orthorhombic aluminum tin oxide Al₄SnO₇ (space group No. 31) by DFT-r2SCAN => linear pressure coefficient of E_g 3.4 meV/GPa, theoretical bandgap volume deformation potential α_V -0.17 eV, theoretical volume deformation potential of the minimum direct band gap -1.13 eV, bulk modulus 51.8 GPa
orthorhombic C₁₂H₈Cl₂N₄Ni (space group No. 43) by r2SCAN+rVV10 => linear pressure coefficient of E_g -123 meV/GPa, theoretical bandgap volume deformation potential α_V 2.04 eV, theoretical volume deformation potential of the minimum direct band gap 1.39 eV, logarithmic derivative of the magnetic moment with respect to volume 0.00, bulk modulus 16.6 GPa
tetragonal lanthanum niobium oxide LaNbO₄ (space group No. 141) by DFT-r2SCAN => linear pressure coefficient of E_g 5.3 meV/GPa, theoretical bandgap volume deformation potential α_V -0.61 eV, theoretical volume deformation potential of the minimum direct band gap -1.94 eV, bulk modulus 114 GPa [observed: LaNbO4 (C2/c): bulk modulus = 111 GPa]
La2Ti2SiO9 (space group C2/m) by DFT-r2SCAN => linear pressure coefficient of E_g 6.0 meV/GPa, theoretical bandgap volume deformation potential α_V -0.83 eV, theoretical volume deformation potential of the minimum direct band gap -0.87 eV, bulk modulus 139 GPa
Pd2S3 (space group Pmmn) by r2SCAN+rVV10 => linear pressure coefficient of E_g -67.9 meV/GPa, theoretical bandgap volume deformation potential α_V 1.87 eV, theoretical volume deformation potential of the minimum direct band gap 2.71 eV, bulk modulus 27.6 GPa
monoclinic N₂NiSe₂ (space group No. 12) by r2SCAN+rVV10 => linear pressure coefficient of E_g -75.6 meV/GPa, theoretical bandgap volume deformation potential α_V 0.96 eV, theoretical volume deformation potential of the minimum direct band gap -0.30 eV, bulk modulus 12.7 GPa
rhombohedral GeNbO₁₂P₃ (space group No. 161) by DFT-r2SCAN => linear pressure coefficient of E_g 2.6 meV/GPa, theoretical bandgap volume deformation potential α_V -0.23 eV, theoretical volume deformation potential of the minimum direct band gap -0.04 eV, bulk modulus 88.9 GPa
monoclinic potassium iron chloride K₂Fe₂Cl₇ (space group No. 12) by r2SCAN+U+rVV10 => linear pressure coefficient of E_g 64.1 meV/GPa, theoretical bandgap volume deformation potential α_V -0.50 eV, theoretical volume deformation potential of the minimum direct band gap -0.55 eV, logarithmic derivative of the magnetic moment with respect to volume 0.00, bulk modulus 7.7 GPa
rhombohedral bismuth indium selenide BiInSe₂ (space group No. 160) by r2SCAN+rVV10 => linear pressure coefficient of E_g -195 meV/GPa, theoretical bandgap volume deformation potential α_V 5.62 eV, theoretical volume deformation potential of the minimum direct band gap 5.62 eV, bulk modulus 28.8 GPa
monoclinic Li₃O₆SbZn₂ (space group No. 12) by DFT-r2SCAN => linear pressure coefficient of E_g 36.0 meV/GPa, theoretical bandgap volume deformation potential α_V -4.02 eV, theoretical volume deformation potential of the minimum direct band gap -4.57 eV, bulk modulus 112 GPa
monoclinic copper magnesium vanadium oxide Cu₂MgV₂O₈ (space group No. 14) by DFT-r2SCAN => linear pressure coefficient of E_g 2.7 meV/GPa, theoretical bandgap volume deformation potential α_V -0.27 eV, theoretical volume deformation potential of the minimum direct band gap -0.30 eV, logarithmic derivative of the magnetic moment with respect to volume 0.11, bulk modulus 99.0 GPa
LuCu2O4 (space group I41/a) by DFT-r2SCAN => linear pressure coefficient of E_g -4.2 meV/GPa, theoretical bandgap volume deformation potential α_V 0.76 eV, theoretical volume deformation potential of the minimum direct band gap 0.65 eV, logarithmic derivative of the magnetic moment with respect to volume 0.19, bulk modulus 180 GPa
tetragonal barium praseodymium cobalt sulfide BaPr₂CoS₅ (space group No. 140) by DFT-r2SCAN (remark: 4f levels left out; 4f moments left out) => linear pressure coefficient of E_g -35.7 meV/GPa, theoretical bandgap volume deformation potential α_V 2.34 eV, theoretical volume deformation potential of the minimum direct band gap 1.90 eV, logarithmic derivative of the magnetic moment with respect to volume 0.14, bulk modulus 65.7 GPa
HfZrSi2O8 (space group I-4m2) by DFT-r2SCAN => linear pressure coefficient of E_g 26.3 meV/GPa, theoretical bandgap volume deformation potential α_V -6.04 eV, theoretical volume deformation potential of the minimum direct band gap -7.48 eV, bulk modulus 229 GPa
monoclinic silver gold aluminum fluoride Ag₂AuAlF₆ (space group No. 12) by DFT-r2SCAN => linear pressure coefficient of E_g -40.3 meV/GPa, theoretical bandgap volume deformation potential α_V 2.15 eV, theoretical volume deformation potential of the minimum direct band gap 1.47 eV, bulk modulus 53.4 GPa
monoclinic H₂K₂Mn₃O₁₀V₂ (space group No. 12) by r2SCAN+U => linear pressure coefficient of E_g -56.0 meV/GPa, theoretical bandgap volume deformation potential α_V 3.63 eV, theoretical volume deformation potential of the minimum direct band gap 3.53 eV, logarithmic derivative of the magnetic moment with respect to volume 0.09, bulk modulus 64.9 GPa
monoclinic sodium gallium fluoride Na₃GaF₆ (space group No. 14) by DFT-r2SCAN => linear pressure coefficient of E_g 90.2 meV/GPa, theoretical bandgap volume deformation potential α_V -4.93 eV, theoretical volume deformation potential of the minimum direct band gap -4.99 eV, bulk modulus 54.7 GPa
trigonal cesium gold sulfide CsAu₃S₂ (space group No. 164) by r2SCAN+rVV10 => linear pressure coefficient of E_g -151 meV/GPa, theoretical bandgap volume deformation potential α_V 2.64 eV, theoretical volume deformation potential of the minimum direct band gap 4.29 eV, bulk modulus 17.4 GPa
monoclinic lead zirconium titanium oxide Pb₄Zr₃TiO₁₂ (space group No. 6) by DFT-r2SCAN => linear pressure coefficient of E_g -4.6 meV/GPa, theoretical bandgap volume deformation potential α_V 0.57 eV, bulk modulus 123 GPa
hexagonal thulium aluminum carbide TmAl₃C₃ (space group No. 194) by DFT-r2SCAN (remark: 4f levels left out) => linear pressure coefficient of E_g -9.9 meV/GPa, theoretical bandgap volume deformation potential α_V 1.71 eV, theoretical volume deformation potential of the minimum direct band gap 1.29 eV, bulk modulus 172 GPa
triclinic C₁₇H₁₃FO₂ (space group No. 2) by r2SCAN+rVV10 => linear pressure coefficient of E_g -119 meV/GPa, theoretical bandgap volume deformation potential α_V 1.49 eV, theoretical volume deformation potential of the minimum direct band gap 1.24 eV, bulk modulus 12.5 GPa
triclinic C₁₂H₁₀BiCl₃N₂ (space group No. 2) by r2SCAN+rVV10 => linear pressure coefficient of E_g -137 meV/GPa, theoretical bandgap volume deformation potential α_V 1.88 eV, theoretical volume deformation potential of the minimum direct band gap 1.80 eV, bulk modulus 13.7 GPa
Cr(O2)F4 (space group P-1) by r2SCAN+rVV10 => linear pressure coefficient of E_g -0.5 meV/GPa, theoretical bandgap volume deformation potential α_V 0.01 eV, theoretical volume deformation potential of the minimum direct band gap -0.08 eV, logarithmic derivative of the magnetic moment with respect to volume 0.03, bulk modulus 15.5 GPa
Li3(NH3)12AsSe4 (space group I-43m) by r2SCAN+rVV10 => linear pressure coefficient of E_g 114 meV/GPa, theoretical bandgap volume deformation potential α_V -1.75 eV, theoretical volume deformation potential of the minimum direct band gap -1.71 eV, bulk modulus 15.3 GPa